[HSE06 on r2SCAN geometries] a-InGaZnO4 obtained at a quenching rate of 3 K ps⁻¹, O atom (bonded to 1 In and 2 Ga; 3.50 Å from the defect) at an O vacancy holding two H (charge 0; as two H on metals; the missing O was bonded to 1 In, 1 Ga and 2 Zn; nearest metals Ga at 1.9 Å, Zn at 2.2 Å, In at 2.4 Å, Zn at 2.5 Å and Ga at 3.5 Å) (remark: such values missed their lab check; a learned potential made the glass): ¹⁷O quadrupolar coupling constant C_Q = 4.62 MHz